{"formula": "ordered CdS₀.₆Se₀.₄", "sg": "R3m", "case": "(112̄0) face, 6.4 Å film", "xc": "MACE-MPA-0 (machine-learned potential)", "surface energy σ [J/m^2]": 0.32}